- ordered Hg0.8Cd0.2Se0.2Te0.8(11-20) surface (R3m), 4.6 Å film: DFT-PBEsol ionization potential (IP) 5.12 eV
- ordered Ga0.25Al0.75P0.25Sb0.5As0.25 (Pm): DFT-PBE (remark: doubtful: the gap is so narrow that the bands may be inverted) hole conductivity effective mass (directional harmonic mean) 0.151 m_e
- manganese selenide MnSe (R-3m): DFT-PBEsol maximum spin magnetic moment on a single atom 4.080 μB
- vanadium platinum silicide VPtSi (F-43m), neutral missing Si atom (Va_Si), 24-atom cell, from the pure elements: SevenNet-0 (machine-learned potential) formation enthalpy 2.44 eV
- Pb2SeTe (R-3m), Li substituting for Pb, 1 in 14: DFT-PBEsol unit-cell parameter a 4.402 Å, lattice parameter c 21.54 Å, avg. dopant–NN distance (6 neighbors) 3.017 Å, volumetric strain based on volume per atom -2.217 %
- SiC(10-10) surface (P6_3/mmc), 9.9 Å film: DFT-PBEsol mean nearest-neighbor separation 1.989 Å, separation of the film's two opposite outermost atomic planes 8.827 Å, shortest interatomic contact 1.953 Å
- cadmium antimonide CdSb (Pbca), (010) facet, 8.3 Å film: hybrid DFT (HSE06) electron affinity χ 3.63 eV
- scheelite-type HfGeO4: HSE06@PBE calculated bandgap energy 6.07 eV
- Sc2InN3 (P4/mmm): DFT (r2SCAN) mean atomic volume 11.8 Å³ per atom
- ordered ZnS0.5Se0.5 (P-4m2), neutral missing Se atom (v_Se), under -1% of biaxial strain in the (001) plane, 32-atom cell: HSE06@PBE calculated largest gap near EF 2.383 eV, calculated gap between the highest occupied and lowest unoccupied levels 2.383 eV
- SnTiAs2Te2(100) surface (Imm2), 3.6 Å film: DFT-PBE surface energy γ 0.32 J m⁻²
- magnesium copper zirconium carbide MgCu2ZrC2 (P4/mmm): DFT-PBE DOS within ~0.4 eV of EF 0.471 states/eV per atom
- lead mercury telluride PbHgTe2 (P3m1), sheet, 3 layers: rev-vdW-DF2 cleavage energy 0.29 J m⁻²
- CdZnS2 (P3m1), (11-20) surface, 3.9 Å film: PBE+D3(BJ) electron affinity χ 3.49 eV
- cobalt palladium silicide CoPdSi2 (P2_1), (001) facet, 13.8 Å film: DFT-PBEsol workfunction 4.91 eV
- CuZn (R-3m), (11-20) surface, 7.8 Å film: DFT-PBEsol workfunction 3.87 eV
- ordered SrHf0.5Zr0.25Ti0.25O3 (P4/m): MACE-MPA-0+D3(BJ) (machine-learned potential) largest normal-mode wavenumber at the simulation cell's Brillouin-zone center 832.6 cm-1
- Al2Ti5C3 MAX phase, Hf on the Ti site (Hf_Ti) (site 1 of 3), 1 in 20: DFT (LDA) DOS within ~0.4 eV of EF 0.350 states/eV per atom
- Cu7AgCd4 intermetallic (Amm2): PET-OMat-S (machine-learned potential) enthalpy of formation 0.03 eV/atom
- NaPt3B (P6/mmm), neutral B vacancy, 30-atom cell, from the pure elements: AM05 (remark: doubtful: it includes the strain energy of another functional's geometry) formation enthalpy 2.17 eV
- lutetium indium gallium oxide LuIn2GaO6 (R3), neutral missing Ga atom (v_Ga), 40-atom cell: PBE+D4 net spin magnetisation per cell 2.999 μB, maximum spin magnetic moment on a single atom 0.325 μB
- SrCaSTe (R3m), neutral S-on-Te antisite, 28-atom cell, from the pure elements: DFT-PBE formation enthalpy -0.81 eV
- Ta(001) surface (Im-3m), 16.4 Å film: DFT-PBEsol DOS within ~0.2 eV of EF 1.100 states/eV per atom
- Fe3Co2Ni (P4/mmm), (110) surface, 4.1 Å film: DFT-PBE magnetic moment per atom 2.14 μB/atom
- ordered In0.4Al0.6P0.4As0.6(11-20) surface (R3m), 8.1 Å film: PET-OMat-S (machine-learned potential) surface energy γ 0.59 J m⁻²
- VO2(R), (100) facet, 4.5 Å film: DFT (LDA) magnetic moment per atom 0.33 μB/atom
- AlFe2B2 MAB phase(100) surface, 4.3 Å film: DFT (r2SCAN) (remark: doubtful) workfunction 4.56 eV
- CaZn5 (P6/mmm): MACE-MPA-0 (machine-learned potential) mean atomic volume 17.7 Å³ per atom
- ZrTiGe2Si2 (C2): DFT-PBE unit-cell parameter a 5.074 Å, cell length b 8.686 Å, lattice parameter c 5.132 Å, ρ 5.747 g/cm3, mean nearest-neighbor separation 2.655 Å, conventional unit-cell parameter β 119.5 degrees
- alpha-PbO2-type GeO2 (Pbcn), N substituting for O, 1 in 16: DFT (r2SCAN) (remark: doubtful) maximum spin magnetic moment on a single atom 0.620 μB
- alpha-GeSe (Pnma), sheet, 1 layer: rev-vdW-DF2 mean nearest-neighbor separation 2.539 Å, vertical distance between the top and bottom atoms 2.603 Å, unit-cell parameter a 3.958 Å, cell length b 4.231 Å
- RhCu intermetallic (P-6m2): DFT-PBE (remark: without LO-TO splitting) highest optical phonon frequency at Γ 247 cm-1